{"formula": "(0001)-oriented wurtzite-phase ZnO, surface-hydroxylated to 5.6 bridging OH groups/nm²", "case": "surface Zn atom (bonded to 3 O, and to O of the adsorbate; 1.3 Å below the adsorbate-free surface's top heavy atom) beside adsorbed atomic O, coverage 0.92 per nm²", "xc": "r2SCAN on r2SCAN+rVV10 geometries", "remark": "the slab has an unscreened polarization field; a bond of the surface opens", "Bader charge of Zn (ground state) [e]": 1.29, "Bader charge of Zn (with the core hole, counting its charge) [e]": 1.85}